Formula	Functional	Remark	Result
AlAsSb (75% Sb)/In0.1875Al0.25Ga0.5625Sb heterojunction (substrate: GaSb(001))	HSE06+SOC	-	CBM of In0.1875Al0.25Ga0.5625Sb relative to AlAs0.25Sb0.75 -0.082 eV; VBM of AlAs0.25Sb0.75 relative to In0.1875Al0.25Ga0.5625Sb -0.493 eV; calculated Eg(AlAs0.25Sb0.75) 1.380 eV; calculated Eg(In0.1875Al0.25Ga0.5625Sb) 0.806 eV
CdSTe (56.25% Te)/GaSb heterojunction (substrate: GaSb(110))	HSE06+SOC	this method failed a lab check: barrier for electrons	CBM of GaSb relative to CdS0.4375Te0.5625 0.342 eV